Simulation summary

Formula, System, Method, Remark, Base-10 logarithm of the unimolecular rate constant from the adsorbed state in s⁻¹ at 250 °C
amorphous SiO₂ with 4.1 OH per 100 Å² of surface, "reaction O-H* + HfCp2Cl2 → O-Hf(C5H5)Cl2* + CpH (HfCp2Cl2 = dichlorobis(cyclopentadienyl)hafnium) at a full inhibitor layer of (dimethylamino)trimethylsilane (bound by SiMe3(NMe2) + H* → SiC3H9* + C2H7N; 2.8 per nm²), surface cell area 1.45 nm², p = 10 Pa", transition-state theory on ωB97M-V//r2SCAN+rVV10, not checked against measurements; a higher saddle may lie on the way; a spectator ligand has slipped on or left its metal; one patch of a glass that a learned potential made; the slab has a lower form; with estimated vibrations, -28.0